{"formula": "rhombohedral Ga₄Al₄N₄AsP₃", "sg": "R3m, No. 160", "xc": "MACE-MPA-0 (machine-learned potential)", "volume [Å³/atom]": 16.1}
{"formula": "Heusler Co2MnGa", "sg": "Fm-3m", "xc": "PBE", "volume [Å³/atom]": 11.6}
{"formula": "KRbMn2F6", "sg": "Fm-3m", "xc": "PET-OMat-S+D3(BJ) (machine-learned potential)", "remark": "not the ground state", "volume [Å³/atom]": 15.5}
{"formula": "monoclinic HfZr₂Sn₃N₈", "sg": "C2/m, No. 12", "xc": "PET-OMat-S (machine-learned potential)", "volume [Å³/atom]": 13.7}